Calculated properties

With r2SCAN+rVV10, we obtain for a (0001)-oriented rhombohedral Al4C3 surface an IP of 4.16 eV.